We ran r2SCAN+DMFT at 600 K with no U on the anions, paramagnetic on Ti4O5 (No. 87) and found that its lowest plasmon energy (DMFT, best-conducting or mean polarization) is 3.37 eV.

When K2NiF4-type Ba2RuO4 (I4/mmm) is calculated with r2SCAN+DMFT at 600 K with no U on the anions, paramagnetic, the lowest plasmon energy (DMFT, best-conducting or mean polarization) is 1.38 eV.